First-principles data

Formula, System, Method, Remark, Thermochemical threshold Eth(0 K) [eV]
the gas-phase dissociative electron attachment e⁻ + GeCl(OMe) → GeCl + OCH3⁻, -, r2SCAN-D4//ωB97X-D3(BJ), not checked against measurements, 2.38
the gas-phase dissociative ionization e⁻ + Ir(EtCp)(CO)2 → Ir(CO)2 + EtCp⁺ + 2 e⁻, -, r2SCAN-D4//ωB97X-D3(BJ), not checked against measurements; a ground state's spin is unsure, 11.84
gas-phase dissociative ionization e⁻ + HfCp(OMe)3 → HfCp(OMe)2 + OCH3⁺ (rearranged) + 2 e⁻, -, PBE0-D3(BJ)//ωB97X-D3(BJ), not checked against measurements, 12.01
gas-phase dissociative electron attachment e⁻ + Te(vinyl) → Te⁻ + C2H3, -, r2SCAN-D4//ωB97X-D3(BJ), not checked against measurements, 0.64
gas-phase dissociative ionization e⁻ + Ru(EtCp)Me(CO) → Ru(EtCp)Me⁺ + CO + 2 e⁻, -, r2SCAN-D4//ωB97X-D3(BJ), not checked against measurements, 8.87
the gas-phase dissociative electron attachment e⁻ + AlH2Et → AlH2⁻ + C2H5, -, B2GP-PLYP-D3(BJ)//ωB97X-D3(BJ), not checked against measurements, 2.26
the gas-phase dissociative ionization e⁻ + CoHCl → CoH⁺ + Cl + 2 e⁻, -, B2GP-PLYP-D3(BJ)//ωB97X-D3(BJ), not checked against measurements, 11.96
reaction H₂CN(g) + e⁻ → CH₂⁺(g) + N(g) + 2e⁻, parent molecule: methaniminyl radical, PBE0-D3(BJ)//ωB97X-D3(BJ), not checked against measurements, 16.91